First-principles data

An O atom (bonded to 1 In, 2 Ga and 1 Zn at 1.89 to 2.27 Å) in InGaZnO₄ in a low-density amorphous state at 4.75 g/cm³ (defect-free, melt-quenched sample 3) was studied in DFT (r2SCAN) (remark: such values missed their lab check; a learned potential made the glass), where its ¹⁷O NMR quadrupolar coupling parameter C_Q equals -3.28 MHz and its EFG tensor asymmetry equals 0.88.